Calculated properties

Q: What does DFT-PBEsol give for a neutral H interstitial defect in Mo5NbTaP7 (P3m1, no. 156) (42 atoms per supercell)?
A: The density of states within about 0.4 eV of the Fermi level is 0.411 states/eV per atom.

Q: What does HSE12s give for Y2CoNiB2N2 (P-4m2)?
A: The density of states within about 0.4 eV of the Fermi level is 0.273 states/eV per atom.

Task: estimate the DFT-r2SCAN result for a neutral native vanadium interstitial in VMnRbBr6 (P312, no. 149) (27 atoms per supercell).
Answer: density of states within about 0.4 eV of the Fermi level 0.400 states/eV per atom, spin polarisation near the Fermi level 100 %, net spin moment of the cell 26 μB and largest spin moment on one atom 4.583 μB

Task: estimate the SCAN+rVV10 result for a neutral Y vacancy defect in Sn3Y2La3 (P63/mcm, no. 193) (32 atoms per supercell).
Answer: density of states within about 0.4 eV of the Fermi level 0.795 states/eV per atom

Q: What does SOGGA give for WV2TiSi8 (P2, no. 3)?
A: The density of states within about 0.4 eV of the Fermi level is 0.406 states/eV per atom.

Task: estimate the DFT-HSE06 result for spinel MnFe2O4 (Fd-3m).
Answer: density of states within about 0.4 eV of the Fermi level 0.001 states/eV per atom and largest spin moment on one atom 4.330 μB
Measurements on MnFe2O4 (Fd-3m) find an ordered moment of 4.6 μB (spinel, powder, for Mn, 4.2 K, mean over tetrahedral A site, about 81% Mn, rest Fe, neutron diffraction).

Task: estimate the HISS result for Cr2La2C3 (C2/m, no. 12).
Answer: density of states within about 0.4 eV of the Fermi level 0.413 states/eV per atom

Task: estimate the DFT-PBEsol result for Pt-site Ni (site 1 of 2) in D022 Pt3V (site fraction 1/24) (remark: doubtful: the cells may be in different spin or electronic states, so their differences needn't come from the stated change).
Answer: density of states within about 0.4 eV of the Fermi level 0.963 states/eV per atom, spin polarisation near the Fermi level 4.07 %, net spin moment of the cell 1.019 μB and largest spin moment on one atom 0.605 μB

Task: estimate the r²SCAN+rVV10 result for Ni-site Fe in InNiCoHf (F-43m, no. 216) (site fraction 1/8).
Answer: density of states within about 0.4 eV of the Fermi level 0.338 states/eV per atom, spin polarisation near the Fermi level 33.03 %, net spin moment of the cell 14.02 μB and largest spin moment on one atom 1.516 μB

Q: What does DFT-r2SCAN give for a neutral Ni-on-Sc antisite in ScNi2Ga (Fm-3m) (32-atom cell)?
A: The density of states within about 0.4 eV of the Fermi level is 0.639 states/eV per atom.

Task: estimate the LDA+U result for Al-site Na in CuAl2O4 (copper aluminate) (I41/amd, no. 141) (site fraction 1/8).
Answer: density of states within about 0.4 eV of the Fermi level 0.390 states/eV per atom, spin polarisation near the Fermi level -30.23 %, net spin moment of the cell 5.854 μB and largest spin moment on one atom 0.757 μB

Q: What does DFT-PBEsol give for a neutral Au vacancy defect (site 2 of 2) in BiAu3Pd12 (P4/mmm, no. 123) (32 atoms per supercell)?
A: The density of states within about 0.4 eV of the Fermi level is 1.098 states/eV per atom.

Q: What does GFN1-xTB (tight binding) give for a neutral native C interstitial in Ge2SiC (Pm, no. 6) (24 atoms per supercell)?
A: The density of states within about 0.4 eV of the Fermi level is 0.101 states/eV per atom.

Q: What does rev-vdW-DF2 give for Si-site Re in HfCo2Si2 (I4/mmm, no. 139) (site fraction 1/10)?
A: The density of states within about 0.4 eV of the Fermi level is 0.619 states/eV per atom.

Q: What does DFT-r2SCAN give for Ga2Ni4ZrLa (P-6m2, no. 187)?
A: The density of states within about 0.4 eV of the Fermi level is 0.658 states/eV per atom.

Q: What does vdW-DF-cx give for Sn-site In (4-fold site) in Sn2Ag2La (P4/nmm, no. 129) (12.5% In doping)?
A: The density of states within about 0.4 eV of the Fermi level is 0.410 states/eV per atom.